Calculated properties

Compound & System & Method & Δz of H from the topmost clean-surface atoms (positive outward) [Å] & H off-centering distance [Å] & H–Ir nearest-neighbour distance [Å] & q_Bader(H) [e] & Maximum atomic displacement d_max in the host [Å] \\
\hline
one H atom filling a single Si vacancy in the top atomic layer of the Si-terminated (011) facet of IrSi & b < a < c, H at the edge of the vacancy, including the vacancy formation energy & rev-vdW-DF2 & 0.58 & 2.14 & 1.61 & -0.07 & 0.25 \\